Computed values

- Sn₂Sb₂Se₅ (P3̄m1): HSE06+D3 formation energy -0.35 eV per atom [experimental value: Sn2Sb2Se5 (phase not stated): formation enthalpy -338.6 kJ/mol (298 K, EMF)]
- La₂SbTe₃ (P4/nmm): r2SCAN+rVV10 formation energy -1.56 eV per atom
- Hg₂Tb (P6/mmm): r2SCAN+D4 formation energy -0.53 eV per atom
- CaSc2O4 (Cmcm): r2SCAN meta-GGA formation energy -3.69 eV per atom
- Ta₈HfBa₇O₁₆N₈ (Pmm2): r2SCAN meta-GGA formation energy -2.54 eV per atom
- Ru₂CaB₂ (I4/mmm): DFT (PBEsol) formation energy -0.32 eV per atom
- Ga₄Mg₇ (P6̄m2): r2SCAN meta-GGA formation energy -0.14 eV per atom
- GaCu₂Ba₂ (R3̄m): r2SCAN meta-GGA formation energy -0.19 eV per atom
- thorium nitride bromide (P4/nmm): r2SCAN+rVV10 formation energy -2.27 eV per atom
- vanadium trioxide (C2/c): r2SCAN meta-GGA formation energy -2.65 eV per atom [experimental value: V2O3 (R-3c): formation enthalpy -290 kcal/mol (298 K)]
- Co₂PrAs₂ (I4/mmm): r2SCAN meta-GGA formation energy -0.73 eV per atom
- BaMg5Ga3 (Cmcm): r2SCAN meta-GGA formation energy -0.26 eV per atom
- PtSc₃₂Sb₃₁ (Im3̄m), spin-restricted: r2SCAN meta-GGA formation energy -0.68 eV per atom
- Heusler SnNiRh₂: r2SCAN meta-GGA formation energy -0.27 eV per atom
- barium dititanate (Pnma): r2SCAN+U formation energy -3.38 eV per atom
- Mg3CdS4 (P-43m): r2SCAN+rVV10 formation energy -1.43 eV per atom
- AlPd (R3̄): r2SCAN+rVV10 formation energy -0.91 eV per atom [experimental value: AlPd (phase not stated): formation enthalpy -39 kcal/mol (298 K)]
- Fe₄ZrY (F4̄3m): r2SCAN meta-GGA formation energy -0.08 eV per atom
- Y₃C (Immm): r2SCAN meta-GGA formation energy -0.26 eV per atom
- LaZr2N2 (Immm): r2SCAN meta-GGA formation energy -1.48 eV per atom
- Bi₄GeSe₄ (P3̄m1): r2SCAN+rVV10 formation energy -0.26 eV per atom
- Ir₃ScB₂ (P6/mmm): r2SCAN meta-GGA formation energy -0.69 eV per atom
- Sn₇PdAg₁₆Se₁₆S₈ (P1): r2SCAN+rVV10 formation energy -0.23 eV per atom
- Ga₃Cu₃Te₄Se₂ (C2): r2SCAN meta-GGA formation energy -0.40 eV per atom
- Zn₄Cu₇Ge (Cmmm): r2SCAN+rVV10 formation energy -0.05 eV per atom
- TaSn₁₁Pb₄Te₁₆ (Cm): r2SCAN+rVV10 formation energy -0.26 eV per atom
- Zr5ZnSb3 (P63/mcm): r2SCAN meta-GGA formation energy -0.81 eV per atom
- OsZr₃O (Cmcm): r2SCAN meta-GGA formation energy -1.42 eV per atom
- ThSi2-type yttrium disilicide: r2SCAN meta-GGA formation energy -0.56 eV per atom
- chalcopyrite AgAlS2 (I-42d): r2SCAN meta-GGA formation energy -0.91 eV per atom
- antifluorite disodium oxide, spin-restricted: r2SCAN meta-GGA formation energy -1.36 eV per atom [experimental value: Na2O (C1 (antifluorite), Fm-3m): formation enthalpy -418 kJ/mol (298 K)]
- NiCu₃O₆ (P2/m): r2SCAN meta-GGA formation energy -0.66 eV per atom